Simulation summary

When PbZnSnSe4 in I-4 (uniaxial strain ∥ [001]: +2%) is calculated with DFT (r2SCAN), the total energy per atom referenced to zero strain is 1.006 meV per atom and the σ_uniaxial (tensile > 0) is 0.523 GPa. We ran GLLB-SC on K2CuBiBr6 in Fm-3m (pressure: 1 GPa) and found that its hole effective mass mh* harmonically averaged over directions is 0.440 m0. When Cu2InAl3 in Fmm2 is calculated with revPBE, the average DOS within approximately ±0.2 eV of the Fermi level is 0.349 states/eV per atom. When Hf3Zr3O2 in C2 (-1% biaxial strain in the (001) plane) is calculated with DFT (PBE), the mean atomic volume is 17.6 Å^3/atom.